First-principles data

* non-crystalline SiO2 with 4.1 F atoms per square nanometre, ligand transfer F* + GeCl4 → Cl* + GeFCl3, which hands Cl to a top Si atom (originally bonded to 3 O and 1 F), 1.45 nm² cell: HSE06-D3(BJ)//r²SCAN+rVV10 (remark: r2SCAN+rVV10 missed its lab check on barriers; one patch of a glass that a learned potential made; the surface is metastable, as it has a lower form) ΔE‡ relative to the adsorbed state 2.18 eV, transition-state energy relative to the separated reactants 1.51 eV, reverse barrier from the adsorbed products 1.02 eV, maximum energy climb along the path through desorption, from any state to a later one 2.18 eV
* clean germanium (001) surface with a 2×1 reconstruction, reaction PH2C(CH3)3(g) → PHC(CH3)3* + H* (dissociative adsorption) at neighbouring atoms of two dimers in one row (bare Ge and bare Ge), 2.56 nm² cell: HSE06-D3(BJ)//r²SCAN+rVV10 (remark: r2SCAN+rVV10 missed its lab check on barriers) transition-state energy relative to the adsorbed state 0.95 eV, transition-state energy relative to the separated reactants -0.73 eV, barrier for the reverse reaction 0.80 eV